monoclinic platinum nickel germanide (PtNiGe$_2$) [P2$_1$/c], (010) surface plane, 11.9-Å-thick slab / PBEsol / calculated E$_g$: 0.0 eV
monoclinic Hf$_2$Ta$_3$ intermetallic [C2/m], (110) surface plane, 8.8-Å-thick slab / LDA / calculated E$_g$: 0.0 eV